## LaSiBO₅ stillwellite in P3₁
DFT (r2SCAN) results
net spin moment: 0.00 μ_B/atom

## Ca₃TeSe₂ in Immm
r2SCAN+rVV10 results
net spin moment: 0.00 μ_B/atom

## Pb3Zn3V2TeO14 in P321
r2SCAN+rVV10 results
net spin moment: 0.00 μ_B/atom

## α-ZnP₂
DFT (r2SCAN) results
net spin moment: 0.00 μ_B/atom

## Sn₂Na₅ in R3̄m
DFT (r2SCAN) results
net spin moment: 0.00 μ_B/atom

## CuSbS in Pmn2₁
DFT (r2SCAN) results
net spin moment: 0.00 μ_B/atom

## Tl₃BS₃ in P2₁/m
r2SCAN+rVV10 results
net spin moment: 0.00 μ_B/atom

## MoTaTe₄ in Pmn2₁
DFT (r2SCAN) results
net spin moment: 0.00 μ_B/atom

## Hg₂MgTe₃ in Imm2
DFT (r2SCAN) results
net spin moment: 0.00 μ_B/atom

## TiCaN₂ in P4/nmm
r2SCAN+rVV10 results
net spin moment: 0.00 μ_B/atom

## TiTa4B6 in Cmmm
DFT (r2SCAN) results
net spin moment: 0.00 μ_B/atom

## La₂Ba₂O₅ in Cmce
hybrid DFT (HSE06) results
net spin moment: 0.00 μ_B/atom

## La2H3O in Pn-3m
r2SCAN+rVV10 results
net spin moment: 0.00 μ_B/atom

## antiperovskite SnSc₃C
DFT (r2SCAN) results
net spin moment: 0.00 μ_B/atom

## NaPr3Ge4O13 in P-1
DFT (r2SCAN) results
remark: 4f moments left out
net spin moment: 0.00 μ_B/atom

## SnSb2O5 in Pnma
r2SCAN+rVV10 results
net spin moment: 0.00 μ_B/atom

## SrMg2Cu9 in P63/mmc
DFT (r2SCAN) results
net spin moment: 0.00 μ_B/atom

## 3C-SiC in F-43m
DFT (r2SCAN) results
net spin moment: 0.00 μ_B/atom

## RbLiMnTe2 in I-4m2
r2SCAN+rVV10 results
net spin moment: 0.00 μ_B/atom

## La₄N₃F in Pm3̄m
DFT (r2SCAN) results
net spin moment: 0.00 μ_B/atom

## Tl2Cu2SnTe4 in Fmm2
hybrid DFT (HSE06) results
net spin moment: 0.00 μ_B/atom

## CdRb₂O₂ in Pbcn
r2SCAN+rVV10 results
net spin moment: 0.00 μ_B/atom

## weberite-type TaLa₃O₇ in Cmcm
hybrid DFT (HSE06) results
net spin moment: 0.00 μ_B/atom

## ZrHfC in C2/m
DFT (r2SCAN) results
net spin moment: 0.00 μ_B/atom